Calculated properties

r2SCAN predicts that Pt<sub>3</sub>Co<sub>2</sub>Fe<sub>3</sub> (Immm) has an average Bader charge of Fe of 0.70 e, an average Bader charge of Co of 0.21 e and an average Bader charge of Pt of -0.84 e.

r2SCAN predicts that IrMn<sub>4</sub>Mo (F-43m) has an average Bader charge of Mo of 0.53 e, an average Bader charge of Mn of 0.16 e and an average Bader charge of Ir of -1.18 e.

r2SCAN gives CuIr<sub>2</sub>Fe (C2/m) an average Bader charge of Fe of 0.74 e, an average Bader charge of Ir of -0.47 e and an average Bader charge of Cu of 0.20 e.

r2SCAN predicts that AgLaSrSi<sub>3</sub> (Fmmm) has an average Bader charge of Sr of 1.38 e, an average Bader charge of La of 1.47 e, an average Bader charge of Ag of -0.73 e and an average Bader charge of Si of -0.70 e.

r2SCAN predicts that CuPd<sub>2</sub>Y (I4/mmm) has an average Bader charge of Y of 1.71 e, an average Bader charge of Pd of -0.76 e and an average Bader charge of Cu of -0.19 e.

r2SCAN gives Zr<sub>3</sub>Hf<sub>6</sub>O (Cmc2<sub>1</sub>) an average Bader charge of Hf of -0.04 e, an average Bader charge of Zr of 0.58 e and an average Bader charge of O of -1.51 e.

r2SCAN predicts that BaCa2Au6 (Immm) has an average Bader charge of Ba of 1.36 e, an average Bader charge of Ca of 1.45 e and an average Bader charge of Au of -0.71 e.

r2SCAN predicts that Zr2FeAu (P4/mmm) has an average Bader charge of Zr of 1.36 e, an average Bader charge of Fe of -1.20 e and an average Bader charge of Au of -1.52 e.

r2SCAN gives Ti8Cu3Zn (P4/mmm) an average Bader charge of Cu of -1.21 e and an average Bader charge of Zn of -1.10 e.

r2SCAN gives GaZnNiSr (R3m) an average Bader charge of Sr of 1.33 e, an average Bader charge of Ni of -0.72 e, an average Bader charge of Zn of -0.31 e and an average Bader charge of Ga of -0.30 e.

r2SCAN gives Ni (nickel) (R-3m) an average Bader charge of Ni of 0.00 e.

r2SCAN+rVV10 gives BiBa<sub>7</sub>Te<sub>5</sub> (Cmcm) an average Bader charge of Ba of 1.30 e, an average Bader charge of Bi of -1.90 e and an average Bader charge of Te of -1.44 e.